HSE predicts that the Ge(Zr)–Hf(Zr) complex in monoclinic ZrO2 in P2_1/c, No. 14 (charge +1, spin 1/2, about C1 symmetry, nucleus: O with 1 Ge at 1.89 Å and 2 Zr at 2.14 to 2.28 Å, 2.63 Å from the atom with the most spin) has an isotropic ¹⁷O hyperfine coupling a of -2.98 MHz, an axial ¹⁷O hyperfine coupling b (A∥ = a + 2b) of -6.39 MHz, a quadrupole coupling eQVzz/h of ¹⁷O of -5.32 MHz, a field-gradient asymmetry η of 0.64, a net spin on the atom (in its Voronoi cell) of 0.034 electrons and a net s spin on the atom (in its PAW sphere) of 0.001 electrons.

r2SCAN+rVV10 gives a shorted capacitor of polar (Pca21) Hf0.5Zr0.5O2 (001) between N-ended TiN(111) electrodes (8 cation planes thick, ordered alloy, rock-salt TiN strained to fit the film, abrupt single-domain model, polarization counted from cubic fluorite, at the interface that the polarization points away from) (remark: not checked against measurements; an electrode reconstructed) an areal density of contacts from the film's O to the electrode's Ti of 8.8 per nm², a shortest length of contacts from the film's O to the electrode's Ti of 1.93 Å, a mean length of contacts from the film's O to the electrode's Ti of 2.05 Å, an areal density of contacts from the film's Hf to the electrode's Ti of 5.0 per nm², a shortest length of contacts from the film's Hf to the electrode's Ti of 3.09 Å and a mean length of contacts from the film's Hf to the electrode's Ti of 3.50 Å.